Calculated properties

wurtzite-structure ZnO containing 8.33 at.% lithium and 8.33 at.% gallium relative to total cations, stress-free, one quasi-random Zn40Li4Ga4O48 cell, lowest unconstrained path found for polarization reversal in 48 formula units | DFT (PBEsol) (remark: not checked against measurements) | ferroelectric switching barrier: 48.2 meV per formula unit
polar orthorhombic (Pca21) ZrO2 with Ca on 3.12% of the cation sites and compensating vacancies on 1.56% of the O sites, (001) film at -1% biaxial strain, one quasi-random Zr31CaO63 cell, uniform polarization reversal with the polar and spacer layers swapping roles | HSE06 on r²SCAN+rVV10 geometries (remark: not checked against measurements) | ferroelectric switching barrier: 41.6 meV per formula unit
polar orthorhombic (Pca21) ZrO₂ with Ca on 3.12% of the cation sites and compensating vacancies on 1.56% of the O sites, stress-free, one quasi-random Zr31CaO63 cell, uniform polarization reversal through the tetragonal structure | DFT (PBEsol) (remark: not checked against measurements) | ferroelectric switching barrier: 30.8 meV per formula unit | energy difference between the reversed and initial states at fixed dopant positions: 12.7 meV per formula unit | Ps along c (ΔP/2): 49.3 μC/cm2
yttrium-doped wurtzite Zn₀.₆₇Mg₀.₃₃O (8.33% of the cation sites) with 4.17% compensating cation vacancies, stress-free, one quasi-random Zn26Mg16Y4O48 cell, uniform polarization reversal through the layered hexagonal structure | DFT (PBEsol) (remark: not checked against measurements; includes an atom's hop to another site) | ferroelectric switching barrier: 52.3 meV per formula unit | energy difference between the reversed and initial states at fixed dopant positions: 1.4 meV per formula unit